Computed values

We ran r2SCAN+rVV10 on the neutral iron vacancy (V_Fe) in PbO-type FeTe (32-atom simulation cell) (remark: doubtful) and found that its total spin magnetic moment of the cell is 40.89 μB.
We ran PBEsol on ordered Ca3Si0.25Ge0.75O (space group Pmm2) and found that its mixing energy relative to Ca3SiO and Ca3GeO in the Imma structure is 0.012 meV/atom.
When the neutral molybdenum vacancy (V_Mo) (site 2 of 3) in ordered W0.25Mo0.75S2 (space group Pmm2) (supercell size: 24 atoms, reference: pure elements) is calculated with SevenNet-l3i5+D3(BJ) (machine-learned potential), the formation enthalpy is 5.03 eV.
We ran HSE06 on substitutional carbon on the nitrogen site (C_N) (next to 6 Al) in ordered Al0.75Ga0.25N (space group Pm-3m) (1/16 substitution) (remark: doubtful) and found that its total spin magnetic moment of the cell is 1 μB.
When the neutral sulfur vacancy (V_S) (site 3 of 4) in ordered MgS0.5Se0.375Te0.125 (space group P3m1) (supercell size: 48 atoms, reference: pure elements) is calculated with optB88-vdW (remark: doubtful: it includes the strain energy of another functional's geometry), the formation enthalpy is 4.45 eV.
We ran PBEsol+D3(BJ) on CdInAlO4 (11-20) (space group R3m) (slab thickness = 5.0 Å) and found that its valence band maximum below the vacuum level is 5.55 eV.
When BaSeS3 (001) (space group P2_1/m) (slab thickness = 6.8 Å) is calculated with RPBE (remark: doubtful: it includes the strain energy of another functional's geometry), the surface energy is 0.01 J m-2.
We ran r2SCAN on Cs3P2Br7Cl2 (space group Cm) and found that its mean nearest-neighbor distance dNN(Cl) is 2.277 angstrom and its mean nearest-neighbor distance dNN(Br) is 2.533 angstrom.
When Sc2AlN3 (space group Immm) is calculated with PBEsol, the atomic volume is 10.3 Å³/atom.
When W substituting for V (8-fold site) in V5Si3 (space group P63/mcm) (1 in 20) is calculated with PBE, the unit cell dimension a is 7.129 angstrom, the lattice constant c is 4.864 angstrom, the average distance from the impurity site to the 8 nearest atoms is 2.529 angstrom and the relative change in volume per atom is 0.977 %.
When NbSiAs (100) (space group P4/nmm) (slab thickness = 6.9 Å) is calculated with PBEsol, the mean nearest-neighbour distance is 2.558 angstrom, the film thickness measured between the outermost atomic centers is 5.210 angstrom and the min. internuclear distance is 2.436 angstrom.
We ran PET-OMat-S (machine-learned potential) on Ba2ScCAs (11-20) (space group P-6m2) (slab thickness = 6.3 Å) and found that its surface energy is 0.21 J m-2.
When ordered InSb0.5As0.5 (space group Cm) is calculated with PBEsol, the formation energy from the elements is -0.13 eV/atom.
When In2NAs (11-20) (space group P3m1) (slab thickness = 3.9 Å) is calculated with PBEsol, the surface energy is 0.31 J m-2.
We ran PBEsol on 4H-ZnS (space group P6_3mc) and found that its calculated widest band gap in the vicinity of the Fermi level is 2.121 eV and its calculated HOMO-LUMO gap is 2.121 eV. Measurements on ZnS (P63mc) find a band gap of 3.85 eV (4H).
When neutral antisite platinum on the nickel sublattice (Pt_Ni) in MoPtNi (space group Imm2) (27-atom simulation cell) is calculated with PBEsol, the electronic density of states near the Fermi level (within about 0.4 eV) is 0.654 states/eV per atom.
We ran PBE0@PBE on tetragonal AgGaS2 and found that its calculated electronic band gap is 2.66 eV. In experiments on it, the band gap is 2.73 eV.
We ran LDA on substitutional zinc on the lithium site (Zn_Li) in alpha-LiAlO2 (space group R-3m) (1/16 substitution) and found that its unit cell dimension a is 2.793 angstrom, its lattice constant c is 14.22 angstrom, its average distance from the impurity site to the 6 nearest atoms is 2.189 angstrom and its relative change in volume per atom is 2.914 %.
When RuIrGeSi (110) (space group P4mm) (slab thickness = 4.1 Å) is calculated with SevenNet-0 (machine-learned potential), the surface energy is 1.22 J m-2.
When substitutional copper on the manganese site (Cu_Mn) in Mg3MnO4 (space group Pm-3m) (1/4 substitution) is calculated with PBEsol, the total spin magnetic moment of the cell is 3.999 μB and the largest single-site spin moment (m_max) is 4.226 μB.
When CsSbF6 (11-20) (space group R-3) (slab thickness = 12.2 Å) is calculated with PBE, the surface energy is 0.07 J m-2.
We ran PBE on V2MnFe (space group P4/mmm) and found that its electronic density of states near the Fermi level (within about 0.4 eV) is 0.899 states/eV per atom, its spin polarization near the Fermi level is 32.48 % and its largest single-site spin moment (m_max) is 0.897 μB.
When MoP (11-20) (space group P-6m2) (slab thickness = 6.4 Å) is calculated with PW91, the electron work function is 4.59 eV.
When cotunnite-type PbF2 (001) (slab thickness = 15.3 Å) is calculated with r2SCAN, the conduction band minimum below the vacuum level is 1.67 eV.